gaseous Zr(OtBu)⁺ (triplet, cation of: (tert-butoxo)zirconium) was studied in PBE0-D3(BJ)//ωB97X-D3(BJ) (remark: the singlet is spin-contaminated, so the true gap is probably about twice this), where its electronic energy of the singlet state with respect to the triplet state equals 0.23 eV.
Within DFT (r2SCAN), the point defect Te_O in monoclinic gallium sesquioxide (3-coordinate O site, mean O–Ga bond length 1.91 Å, spin-only moments 0 μB (charge +6) and 1 μB (charge +5), charge +6 in a higher-lying local minimum) (remark: it has rearranged away from the named sites; the same atoms are lower as another defect; one charge is never the lowest (negative U); an unsure charge correction; such values missed their lab check) is found to have a Franck–Condon relaxation energy in charge state +6 after a vertical transition from charge state +5 of 1.62 eV, a S (q = +6, from the q = +5 geometry) of 36, an energy of the effective phonon mode at charge +6, 1D configuration coordinate for the +6/+5 transition of 40 meV, a Franck–Condon relaxation energy in charge state +5 after a vertical transition from charge state +6 of 1.52 eV, a S (q = +5, from the q = +6 geometry) of 45 and an energy of the effective phonon mode at charge +5, 1D configuration coordinate for the +6/+5 transition of 30 meV.
B in place of one Si atom 0.3 Å below the Si-terminated C49-TiSi2(021) surface (axes a < c < b, B relaxes off the site) was studied in BEEF-vdW on rescaled rev-vdW-DF2 geometries (remark: the same calculation in rev-vdW-DF2 missed its lab check on pure metals; the real surface would probably be partly covered by its own adatoms), where its substitution energy of B for Si (B referenced to gas-phase BH3 minus 3/2 H2, Si to solid Si) equals 0.29 eV and its seg. energy (ref. like site at depth 5.1 Å, negative favors this site) equals -0.14 eV.
Within r2SCAN on HSE06 geometries, the point defect N_i in alpha-aluminum(III) oxide in R-3c (charge +1, spin 1, about C1 symmetry, nucleus: Al with 5 O at 1.78 to 2.00 Å and 1 N at 1.90 Å, 1.9 Å from the atom with the most spin) (remark: a lower, rearranged state exists; the ground state is unsure; the isotropic part lacks core polarization) is found to have an isotropic component of the aluminum-27 hyperfine interaction of 22.0 MHz and a ²⁷Al dipolar hyperfine coupling b (A_∥ = a_iso + 2b) of 4.69 MHz.
WO(OH)Cl2(a) → WO2Cl2(a) + H(a) on the Si-terminated (112) face of the tetragonal polymorph of WSi2 was studied in r2SCAN+rVV10//rev-vdW-DF2 (remark: this method puts whole depositions too far uphill; the surface itself rearranges), where its ΔE_rxn (species adsorbed separately) equals -0.99 eV.
Within PBE0-D3(BJ), gaseous TaCl4(OtBu) is found to have a shortest Ta-Cl distance, centre to ligand of 2.299 Å, a r_max(Ta–Cl), central atom to ligand of 2.344 Å, a Ta-O bond distance, center to ligand of 1.794 Å, an IAO atomic charge at the Ta center of 1.44 e and a central-atom Ta charge from Bader charge analysis of 2.72 e.
Al on Si's site with added H near the interface of nitrided SiO2 on the polar faces of 4H-SiC (3.1 Å into the 4H-SiC from interface 1, the Si face, (0001), of 4H-SiC against nitrided SiO2) was studied in hybrid DFT (HSE06) (remark: one site in one model; not checked against measurements), where its passivation energy E_pass vs. H2 molecules at E_F = E_v + E_g/2 of 4H-SiC (exothermic if negative) equals 0.42 eV.
antipolar orthorhombic (Pbca) ZrO2 with Ce on 6.25% of the cation sites, with the dopants filling adjacent cation planes in turn, normal to the polar phase's c axis (relaxed lattice, Zr30Ce2O64 simulation cell) was studied in DFT (r2SCAN), where its smallest of the three pseudocubic lattice parameters equals 5.076 Å, its b_pc (a_pc ≤ b_pc ≤ c_pc) equals 5.122 Å and its maximum pseudocubic lattice parameter equals 5.287 Å.
The initial uptake of bis(tert-butylimido)bis(dimethylamido)molybdenum after the inhibitor butanal (100 Pa; a layer with a one-molecule gap in each cell wherever it stays) on clean Mo(110) vs. amorphous SiO2 with 4.1 OH/nm² (10 Pa precursor partial pressure) was studied in transition-state theory on rev-vdW-DF2//r2SCAN+rVV10 (no better than guessing on published processes) (remark: this method missed its lab check on sticking probabilities; first steps on ideal surfaces, not a film's selectivity; one patch of a glass that a learned potential made; the slab has a lower form; this approach missed its lab check on selectivity; uptake on Mo(110) may be too low; uptake on SiO2 may be too high), where its log10 uptake rate on Mo(110) minus log10 uptake rate on SiO2 at 150 °C equals -67.3, its log10 uptake rate on Mo(110) minus log10 uptake rate on SiO2 at 250 °C equals -56.6 and its log10 uptake rate on Mo(110) minus log10 uptake rate on SiO2 at 350 °C equals -49.3.
Within detailed balance with unit sticking on rev-vdW-DF2, HN(CH3)2 adsorbed on the W(110) surface (remark: this method missed its lab check on binding energies) is found to have a lg(k_des/s⁻¹) at T = 200 °C of 3.0, a lg(k_des/s⁻¹) at T = 300 °C of 5.4 and a lg(k_des/s⁻¹) at T = 400 °C of 7.0.
Within DFT (PBEsol), wurtzite AlN with Ca on 8.33% of the cation sites and Zr on 8.33% of the cation sites ((0001) film at 0% biaxial strain, one quasi-random Al40Ca4Zr4N48 cell) (remark: the same calculation in r2SCAN+rVV10 missed its lab check) is found to have an ε_∞,⊥ of 5.11 and an optical dielectric constant along the c-axis of 5.38.
Within PBE0-D3(BJ)//ωB97X-D3(BJ), the reactant complex of the gas-phase reaction Mo(MeCp)(CO)2(NO) + SiH(NH2)3 → MoH(CO)2(NO) + Si(NH2)3(cyclo[C(CH3)CHCHCHCH]) (singlet; second reactant: a molecular model of a hydride on nitride; surface modeled: silicon nitride) (remark: not checked against measurements) is found to have an enthalpy minus the summed enthalpies of the isolated reactants, all at 298 K of -19.5 kJ mol⁻¹.